| crystal | symmetry | case | method | theoretical band gap [eV] |
|---|---|---|---|---|
| Mg2Cd3O5 | I-4m2 | - | PBE+D3(BJ) | 0.44 |
| BaPbTi2O6 | Pmm2 | +1.5% biaxial strain in the (100) plane | HSE | 3.63 |